Simulation summary

r²SCAN+rVV10 run on Zn3Se2S in Imm2, (010) surface finished: surface energy per unit area = 0.56 J m-2
r²SCAN+rVV10 run on Al4Ir4Ba in P4/mmm finished: calculated energy band gap = 0.00 eV